Calculations on an O atom (bonded to 1 In, 1 Ga and 1 Zn; to 2 In, 1 Ga and 1 Zn without the defect; 2.50 Å from the defect) at an O vacancy (charge +2; the missing O was bonded to 1 In, 1 Ga and 2 Zn; nearest metals Zn at 1.8 Å, Zn at 1.8 Å, Ga at 2.7 Å, In at 3.0 Å and Zn at 3.0 Å) in amorphous InGaZnO4 (cooled at 3 K/ps) with LAK on r2SCAN geometries (remark: such values missed their lab check; a learned potential made the glass; includes a lasting rearrangement of the glass; the sign means little, as η is near 1) yield a ¹⁷O NMR quadrupolar coupling parameter C_Q of 3.77 MHz.